Computed values

When a neutral As-on-P antisite in Al4AsSb2P (Pm) (32-atom cell) is calculated with HSE06@PBE, the computed widest gap near the Fermi level is 1.143 eV and the computed gap between filled and empty levels is 1.143 eV.